{"formula": "clean C54-TiSi₂(001) slab", "case": "surface Ti atom (bonded to H and 8 Si, and to C and Pt of the adsorbate; level with the adsorbate-free surface's top heavy atom) beside reacted Pt(MeCp)Me3 (split into C3H9Pt (on Si and Ti) and C6H7 (on Ti)), 0.64 nm⁻² coverage", "xc": "RPBE ΔSCF on r2SCAN+rVV10 geometries", "remark": "its lab check passed, but had no case like this; the thin slab distorts; the surface is metastable, as it has a lower form; other products may be lower", "core-level Ti 2p3/2 binding-energy shift (relative to the substrate's own line) [eV]": 0.55}
{"formula": "clean TiN(100)", "case": "surface Ti atom (bonded to H and 5 N; 0.1 Å below the adsorbate-free surface's top heavy atom; one of 2 alike) beside intact adsorbed SiH3(NiPr2), 0.86 nm⁻² coverage", "xc": "PBEsol ΔSCF on r2SCAN+rVV10 geometries", "remark": "its lab check passed, but had no case like this", "core-level Ti 2p3/2 binding-energy shift (relative to the substrate's own line) [eV]": 0.02}